tetragonal LiHgPO₄ in No. 113 by r2SCAN shifted to the HSE06 gap -> direct absorption onset at α = 1 μm⁻¹ 4.94 eV, theoretical E_onset − Eg 1.30 eV, direct absorption onset at α = 10 μm⁻¹ 5.45 eV, direct contribution to the absorption coefficient at 589 nm 0.00 per μm, ideal PCE at 0.5 μm absorber thickness (direct transitions only) 0.0 %
NaTl3MnCl6 in R-3c by r2SCAN+U+rVV10 shifted to the HSE06 gap -> direct absorption onset at α = 1 μm⁻¹ 4.61 eV, theoretical E_onset − Eg 0.10 eV, direct absorption onset at α = 10 μm⁻¹ 5.02 eV, direct contribution to the absorption coefficient at 589 nm 0.00 per μm, ideal PCE at 0.5 μm absorber thickness (direct transitions only) 0.0 %
BaMg3(P2O7)2 in P21/c by r2SCAN shifted to the HSE06 gap -> direct absorption onset at α = 1 μm⁻¹ 8.10 eV, theoretical E_onset − Eg 0.81 eV, direct absorption onset at α = 10 μm⁻¹ 9.00 eV, direct contribution to the absorption coefficient at 589 nm 0.00 per μm, ideal PCE at 0.5 μm absorber thickness (direct transitions only) 0.0 %
CsK2PbCl5 in Immm by r2SCAN+rVV10 shifted to the HSE06 gap -> direct absorption onset at α = 1 μm⁻¹ 4.09 eV, theoretical E_onset − Eg 0.11 eV, direct absorption onset at α = 10 μm⁻¹ 4.09 eV, direct contribution to the absorption coefficient at 589 nm 0.00 per μm, ideal PCE at 0.5 μm absorber thickness (direct transitions only) 0.0 %
orthorhombic Ac₂(CN₂)NCl in No. 65 by r2SCAN shifted to the HSE06 gap -> direct absorption onset at α = 1 μm⁻¹ 3.57 eV, theoretical E_onset − Eg 0.95 eV, direct absorption onset at α = 10 μm⁻¹ 4.25 eV, direct contribution to the absorption coefficient at 589 nm 0.00 per μm, ideal PCE at 0.5 μm absorber thickness (direct transitions only) 0.7 %
rhombohedral BS in No. 160 by r2SCAN+rVV10 shifted to the HSE06 gap -> direct absorption onset at α = 1 μm⁻¹ 4.25 eV, theoretical E_onset − Eg 1.30 eV, direct absorption onset at α = 10 μm⁻¹ 4.74 eV, direct contribution to the absorption coefficient at 589 nm 0.00 per μm, ideal PCE at 0.5 μm absorber thickness (direct transitions only) 0.0 %
orthorhombic RbB₃O₅ in No. 19 by r2SCAN shifted to the HSE06 gap -> direct absorption onset at α = 1 μm⁻¹ 7.89 eV, theoretical E_onset − Eg 0.55 eV, direct absorption onset at α = 10 μm⁻¹ 8.76 eV, direct contribution to the absorption coefficient at 589 nm 0.00 per μm, ideal PCE at 0.5 μm absorber thickness (direct transitions only) 0.0 %
triclinic NaHg₂InBr₄ in No. 1 by r2SCAN+rVV10 shifted to the HSE06 gap -> direct absorption onset at α = 1 μm⁻¹ 3.30 eV, theoretical E_onset − Eg 0.46 eV, direct absorption onset at α = 10 μm⁻¹ 3.81 eV, direct contribution to the absorption coefficient at 589 nm 0.00 per μm, ideal PCE at 0.5 μm absorber thickness (direct transitions only) 2.8 %